| Crystal | System | Theory | Remark | Result |
|---|---|---|---|---|
| otherwise saturated H/Si(110) surface | reaction Ga(CH3)2* + H* → GaCH3* + CH4(g) (elimination from an adsorbed fragment; the group's CH3 leaves with the other site's H, and its Ga atom bonds to that site) at two bonded surface atoms (Si-Ga(CH3)2 and Si-H), 1.25 nm² cell | transition-state theory on rev-vdW-DF2//r2SCAN+rVV10 | not checked against measurements | decimal log of the per-second rate constant for surmounting the reaction barrier at 400 °C -1.1; decimal log of the per-second rate constant for surmounting the reaction barrier at 600 °C 2.1; decimal log of the per-second rate constant for surmounting the reaction barrier at 800 °C 4.2; decimal log of the per-second rate constant for surmounting the reaction barrier at 1000 °C 5.6 |
| α-cristobalite SiO2(101) with 4.9 single silanols per nm² | reaction O-AlMe2* + AcOH → O-AlMe(OAc)* + CH4 (co-reactant's ligand exchange; following O-H* + AlMe3 → O-AlMe2* + CH4; the grafted Al is bonded to one O and one OH of the surface), 1.63 nm² cell | transition-state theory on rev-vdW-DF2//r2SCAN+rVV10 | r2SCAN+rVV10 missed its lab check on barriers | log10 of the rate constant (s⁻¹) for reaction from the adsorbed state at 100 °C 10.2; log10 of the rate constant (s⁻¹) for reaction from the adsorbed state at 200 °C 10.9; log10 of the rate constant (s⁻¹) for reaction from the adsorbed state at 300 °C 11.3; log10 of the rate constant (s⁻¹) for reaction from the adsorbed state at 400 °C 11.7 |
| otherwise hydrogen-covered germanium (110) surface | reaction F* + H* → HF(g) (recombinative desorption) at two bonded surface atoms (Ge-F and Ge-H), 1.36 nm² cell | transition-state theory on rev-vdW-DF2//r2SCAN+rVV10 | r2SCAN+rVV10 missed its lab check on barriers | log10 of k in 1/s for the activated step at a temperature of 300 °C -2.9; log10 of k in 1/s for the activated step at a temperature of 400 °C -0.5; log10 of k in 1/s for the activated step at a temperature of 500 °C 1.3 |
| (0001) face of β-Si3N4 carrying 6.0 Si–H and 6.0 NH per nm² | etch step (*N)2(*NH)SiH + HF(g) + HF(g) → (*N)(*NH)SiHF + *NH + HF(g) (HF breaking the Si-N back bond (to *N), with a second HF as the proton's relay), 1.50 nm² cell | transition-state theory on HSE06-D3(BJ)//r2SCAN+rVV10 with a ωB97M-V cluster correction | r2SCAN+rVV10 missed its lab check on barriers; the products lie above the transition state | log10 of the rate constant in s⁻¹ for reaction from the adsorbed state at 25 °C -3.0; log10 of the rate constant in s⁻¹ for reaction from the adsorbed state at 250 °C 3.5; log10 of the rate constant in s⁻¹ for reaction from the adsorbed state at 600 °C 6.9 |
| hydroxylated bixbyite Y2O3(111) surface with a bridging OH density of 3.1 nm⁻² | reaction O-H* + InMe3 → O-InMe2* + CH4 (first ligand exchange), 1.94 nm² cell | transition-state theory on HSE06-D3(BJ)//r2SCAN+rVV10 | r2SCAN+rVV10 missed its lab check on barriers | log10 of the rate constant in s⁻¹ from the adsorbed state at 100 °C -4.6; log10 of the rate constant in s⁻¹ from the adsorbed state at 200 °C -0.9; log10 of the rate constant in s⁻¹ from the adsorbed state at 300 °C 1.5; log10 of the rate constant in s⁻¹ from the adsorbed state at 400 °C 3.2 |
| hydroxylated (0001) surface of hexagonal La2O3 with 10.0 OH groups per nm² | reaction O-H* + O-La(C5H5)2* → (O)2La(C5H5)* + CpH (later ligand exchange; following O-H* + LaCp3 → O-La(C5H5)2* + CpH; the grafted La is bonded to one O and two OH of the surface), 1.20 nm² cell | transition-state theory on ωB97M-V//r2SCAN+rVV10 | r2SCAN+rVV10 missed its lab check on barriers; the products lie above the transition state | log10 of k in 1/s for the activated step at a temperature of 100 °C -4.5; log10 of k in 1/s for the activated step at a temperature of 200 °C -0.8; log10 of k in 1/s for the activated step at a temperature of 300 °C 1.6; log10 of k in 1/s for the activated step at a temperature of 400 °C 3.2 |
| Ru(10-10) with 1.1 F/nm² on the terrace | etch step *RuO2 + *F → RuO2F(g) (the Ru is an adatom, and takes F from the terrace), 0.92 nm² cell | transition-state theory on r2SCAN+rVV10 | not checked against measurements; its electronic state is in doubt; r2SCAN+rVV10's magnetism here may be an artefact; the products lie above the transition state | log10 of the rate constant of the barrier-crossing step at 25 °C, with k in s⁻¹ -0.1; log10 of the rate constant of the barrier-crossing step at 250 °C, with k in s⁻¹ 5.3; log10 of the rate constant of the barrier-crossing step at 600 °C, with k in s⁻¹ 8.2 |
| H-covered (0001) surface of InN | reaction N2H4(g) + H* → N2H3* + H2(g) (exchange with a surface group; the molecule's H atom bonds to the surface group's H atom, and the rest of the molecule stays on the surface) at a surface In atom, H on three top atoms in four, 1.30 nm² cell | transition-state theory on r2SCAN+rVV10 | not checked against measurements; other bonds change too | log10 of the rate constant in s⁻¹ from the adsorbed state at 400 °C 7.4; log10 of the rate constant in s⁻¹ from the adsorbed state at 550 °C 8.5; log10 of the rate constant in s⁻¹ from the adsorbed state at 700 °C 9.2 |
| (10-10) face of AlN with all outermost Al singly NH2-terminated and all outermost N singly H-terminated | reaction N-AlMe2* + H → N-AlMe(CH2)* + H2 (hydrogen abstraction by a radical; following N-H* + AlMe3 → N-AlMe2* + CH4; the grafted Al is bonded to one N and one NH2 of the surface), 0.93 nm² cell | transition-state theory on r2SCAN+rVV10 | not checked against measurements | log10 of the rate constant (s⁻¹) for reaction from the adsorbed state at 100 °C 10.5; log10 of the rate constant (s⁻¹) for reaction from the adsorbed state at 200 °C 11.1 |
| chlorinated α-Al2O3(0001) with surface densities of 5.1 nm⁻² terminal Cl and 5.1 nm⁻² bridging OH | reaction O-H* + Si2Cl6 → O-Si(SiCl3)Cl2* + HCl (first ligand exchange; SiCl3 = trichlorosilyl), 1.37 nm² cell | transition-state theory on r2SCAN+rVV10 | this method missed its lab check on barriers | log10 of the rate constant (s⁻¹) for reaction from the adsorbed state at 300 °C -14.5; log10 of the rate constant (s⁻¹) for reaction from the adsorbed state at 400 °C -10.6 |
| bare rutile GeO2(110) | etch step *Ge + *OH + HCl(g) → *Ge-Cl + H2O(g) (HCl turning OH into H2O; once the site has reacted with 1 HCl), 1.07 nm² cell | transition-state theory on r2SCAN+rVV10 | not checked against measurements; sensitive to the slab's thickness; the products lie above the transition state | log10 of the rate constant in s⁻¹ for reaction from the adsorbed state at 25 °C 11.4; log10 of the rate constant in s⁻¹ for reaction from the adsorbed state at 250 °C 11.6; log10 of the rate constant in s⁻¹ for reaction from the adsorbed state at 600 °C 11.8 |
| hydroxylated monoclinic HfO2(001), with 7.6 bridging OH per nm² | reaction O-H* + O-Ta(NMe2)4* → (O)2Ta(NMe2)3* + HNMe2 (later ligand exchange; following O-H* + Ta(NMe2)5 → O-Ta(NMe2)4* + HNMe2; the grafted Ta is bonded to two O and one OH of the surface), 1.06 nm² cell | transition-state theory on RPBE//r2SCAN+rVV10 | r2SCAN+rVV10 missed its lab check on barriers; a higher saddle may lie on the way | decimal log of the per-second rate constant for surmounting the reaction barrier at 100 °C 10.4; decimal log of the per-second rate constant for surmounting the reaction barrier at 200 °C 11.0; decimal log of the per-second rate constant for surmounting the reaction barrier at 300 °C 11.4; decimal log of the per-second rate constant for surmounting the reaction barrier at 400 °C 11.7 |